{"compound": "RhPt2Sn", "space_group": "P4/mmm", "method": "MACE-MPA-0 (machine-learned potential)", "incompressibility [GPa]": 198}
{"compound": "CdGa2SiAs4", "space_group": "I-42m", "method": "LDA", "incompressibility [GPa]": 72}
{"compound": "NiPt2Zn", "space_group": "P4/mmm", "method": "PBEsol", "incompressibility [GPa]": 223}
{"compound": "K2PbI4", "space_group": "C2/m", "method": "PBEsol", "incompressibility [GPa]": 12}
{"compound": "Ag2HgGeTe4", "space_group": "I-42m", "method": "PET-OMAD-S (machine-learned potential)", "incompressibility [GPa]": 44}
{"compound": "InB3As2SbP", "space_group": "Pm", "method": "PBEsol", "incompressibility [GPa]": 71}
{"compound": "LaSc2NS2", "space_group": "P-3m1", "method": "MACE-MPA-0 (machine-learned potential)", "incompressibility [GPa]": 97}
{"compound": "PtCoO2", "space_group": "R-3m", "method": "PBEsol", "incompressibility [GPa]": 270}
{"compound": "BaYZn2Ge2", "space_group": "P-3m1", "method": "PBEsol", "incompressibility [GPa]": 63}
{"compound": "Al5N2As3", "space_group": "I-4m2", "method": "PBEsol", "incompressibility [GPa]": 107}
{"compound": "Mg2CdZn3S6", "space_group": "P3m1", "method": "MACE-MPA-0+D3(BJ) (machine-learned potential)", "incompressibility [GPa]": 66}
{"compound": "Sr2MgPbTe4", "space_group": "P2/m", "method": "PET-OMAD-S (machine-learned potential)", "incompressibility [GPa]": 37}
{"compound": "Mo2Al", "space_group": "I4/mmm", "method": "PET-MAD-S 1.6 (machine-learned potential)", "incompressibility [GPa]": 174}
{"compound": "B2NP", "space_group": "Pmc21", "method": "PET-OMat-S (machine-learned potential)", "incompressibility [GPa]": 223}
{"compound": "HfNbCS", "space_group": "P-6m2", "method": "PBEsol", "incompressibility [GPa]": 204}
{"compound": "Sr2CdBi2", "space_group": "Cmc21", "method": "PET-MAD-S 1.6 (machine-learned potential)", "incompressibility [GPa]": 27}